DFT results

orthorhombic Fe3RuZn12 in Amm2, no. 38 by HSE06 (remark: not the ground state; doubtful: it includes the strain energy of another functional's geometry) -> ΔH_mix relative to RuZn3 (I4/mmm) and FeZn3 (I4/mmm) -28.19 meV/atom